Task: estimate the HSE06 hybrid DFT result for Cd8Zr3TiO16 (space group P2) (remark: doubtful: it includes the strain energy of another functional's geometry).
Answer: formation energy referenced to the P4322 phases of Cd2TiO4 and Cd2ZrO4 3.749 meV/atom